First-principles data

According to r2SCAN-D4//ωB97X-D3(BJ), the gas-phase EI fragmentation pathway WF2Cl + e⁻ → WFCl + F⁺ + 2e⁻ (remark: not checked against measurements; a ground state's spin is unsure) has a thermodynamic energy threshold E_thr at 0 K of 23.52 eV.

At the CCSD(T)//ωB97X-D3(BJ) level, the gas-phase dissociative ionization e⁻ + GaMe(SMe) → Ga(SMe)⁺ + CH3 + 2 e⁻ (remark: not checked against measurements) shows a thermodynamic energy threshold E_thr at 0 K of 9.49 eV.

At the PBE0-D3(BJ)//ωB97X-D3(BJ) level, electron-impact ion-pair formation from gas-phase IrO2Cl2 giving IrOCl2⁺ and O⁻ (remark: not checked against measurements) shows a thermodynamic energy threshold E_thr at 0 K of 11.41 eV.

At the ωB97M-V//ωB97X-D3(BJ) level, electron-impact ion-pair formation from gas-phase HONO giving N(OH)⁺ and O⁻ (parent molecule: nitrous acid) (remark: not checked against measurements) shows a thermodynamic energy threshold E_thr at 0 K of 13.76 eV.

According to r2SCAN-D4//ωB97X-D3(BJ), gas-phase negative ion formation via e⁻ + CHFBrI → CHBrI⁻ + F (remark: not checked against measurements) has a thermodynamic energy threshold E_thr at 0 K of 2.72 eV.

According to ωB97M-V//ωB97X-D3(BJ), the gas-phase dissociative electron attachment e⁻ + Hf(OMe)4 → Hf(OMe)3 + OCH3⁻ (remark: not checked against measurements) has a thermodynamic energy threshold E_thr at 0 K of 3.62 eV.

According to r2SCAN-D4//ωB97X-D3(BJ), the gas-phase ion-pair formation e⁻ + Ti(NEt2)2 → Ti(NEt2)⁻ + NEt2⁺ (rearranged) + e⁻ (remark: not checked against measurements) has a thermodynamic energy threshold E_thr at 0 K of 8.27 eV.

At the r2SCAN-D4//ωB97X-D3(BJ) level, H-atom loss on electron ionization of gaseous ScH2(OH) (products: ScH(OH)⁺ + H + 2 e⁻) (remark: not checked against measurements) shows a thermodynamic energy threshold E_thr at 0 K of 9.21 eV.

At the B2GP-PLYP-D3(BJ)//ωB97X-D3(BJ) level, the gas-phase dissociative ionization e⁻ + SnMe(OMe)2 → SnMe(OMe)⁺ + OCH3 + 2 e⁻ (remark: not checked against measurements) shows a thermodynamic energy threshold E_thr at 0 K of 9.82 eV.

At the PBE0-D3(BJ)//ωB97X-D3(BJ) level, the gas-phase dissociative ionization e⁻ + InMe3(thf) → InMe3⁺ + THF + 2 e⁻ (thf: tetrahydrofuran) (remark: not checked against measurements) shows a thermodynamic energy threshold E_thr at 0 K of 8.43 eV.

At the CCSD(T)//ωB97X-D3(BJ) level, the polar dissociation of an isolated CrO2H2 molecule by electron impact to isomerized CrO2H⁺ and H⁻ (remark: not checked against measurements; some of this molecule's thresholds have a large triples correction; spin-contaminated) shows a thermodynamic energy threshold E_thr at 0 K of 9.23 eV.

According to PBE0-D3(BJ)//ωB97X-D3(BJ), the gas-phase dissociative electron attachment e⁻ + B(iPr)Cl2 → BCl2⁻ + iPr (remark: not checked against measurements) has a thermodynamic energy threshold E_thr at 0 K of 2.87 eV.

According to ωB97M-V//ωB97X-D3(BJ), the gas-phase dissociative ionization e⁻ + RuS3 → RuS2 + S⁺ + 2 e⁻ (remark: not checked against measurements; a ground state's spin is unsure) has a thermodynamic energy threshold E_thr at 0 K of 14.04 eV.

According to CCSD(T)//ωB97X-D3(BJ), the electron-induced cleavage of a free BH(NH2)2 molecule into neutral BH(NH2), the NH2⁺ fragment ion and 2 outgoing electrons (remark: not checked against measurements) has a thermodynamic energy threshold E_thr at 0 K of 16.60 eV.

At the ωB97M-V//ωB97X-D3(BJ) level, the gas-phase dissociative ionization e⁻ + ScMe → Sc⁺ + CH3 + 2 e⁻ (remark: not checked against measurements; spin-contaminated) shows a thermodynamic energy threshold E_thr at 0 K of 8.74 eV.

At the PBE0-D3(BJ)//ωB97X-D3(BJ) level, the gas-phase dissociative electron attachment e⁻ + InMe(iBu) → InMe⁻ + iBu (remark: not checked against measurements) shows a thermodynamic energy threshold E_thr at 0 K of 0.74 eV.

According to ωB97M-V//ωB97X-D3(BJ), the gas-phase dissociative electron attachment e⁻ + BMe2(OAc) → BMe2⁻ + OAc (remark: not checked against measurements) has a thermodynamic energy threshold E_thr at 0 K of 5.78 eV.

At the r2SCAN-D4//ωB97X-D3(BJ) level, Cl⁻ production by DEA to gas-phase Ge(SiCl3)Cl3 with Ge(SiCl3)Cl2 as the neutral fragment (remark: not checked against measurements) shows a thermodynamic energy threshold E_thr at 0 K of 0.18 eV.

According to B2GP-PLYP-D3(BJ)//ωB97X-D3(BJ), the gas-phase dissociative ionization e⁻ + GaCl3(py) → GaCl2(py) + Cl⁺ + 2 e⁻ (py: pyridine) (remark: not checked against measurements) has a thermodynamic energy threshold E_thr at 0 K of 17.40 eV.

According to r2SCAN-D4//ωB97X-D3(BJ), the gas-phase dissociative electron attachment e⁻ + Cu(CNMe) → Cu⁻ + CNMe (CNMe: methyl isocyanide) (remark: not checked against measurements) has a thermodynamic energy threshold E_thr at 0 K of -0.11 eV.

According to B2GP-PLYP-D3(BJ)//ωB97X-D3(BJ), the gas-phase dissociative electron attachment e⁻ + WO2(NEtMe)2 → WO2(NEtMe)⁻ + NEtMe (remark: not checked against measurements) has a thermodynamic energy threshold E_thr at 0 K of 2.33 eV.

According to PBE0-D3(BJ)//ωB97X-D3(BJ), the gas-phase ion-pair formation e⁻ + ScS → Sc⁺ + S⁻ + e⁻ (remark: not checked against measurements) has a thermodynamic energy threshold E_thr at 0 K of 9.26 eV.

At the B2GP-PLYP-D3(BJ)//ωB97X-D3(BJ) level, the gas-phase dissociative ionization e⁻ + Co(allyl)(CO)2 → Co(CO)2⁺ + allyl + 2 e⁻ (remark: not checked against measurements) shows a thermodynamic energy threshold E_thr at 0 K of 10.65 eV.

At the CCSD(T)//ωB97X-D3(BJ) level, the gas-phase ion-pair formation e⁻ + SnEt2 → SnEt⁺ + C2H5⁻ + e⁻ (remark: not checked against measurements) shows a thermodynamic energy threshold E_thr at 0 K of 9.13 eV.